Computed values

Within r2SCAN with HSE06 band edges, tungsten in an interstitial position (W_{i}) in monoclinic ordered Ga0.125Al0.875N [Cm] (an ordered alloy) (remark: a lower state may be missing; spin-orbit coupling matters here, and is left out; less sure for a partly filled d or f shell; the host's gap may be too narrow) is found to have a charge-state transition level (2+/1+) referenced to the VBM of 2.87 eV, a charge-state transition level (2+/1+) under the CBM of 2.36 eV, a charge-state transition level (1+/0) referenced to the VBM of 3.80 eV and a charge-state transition level (1+/0) under the CBM of 1.43 eV.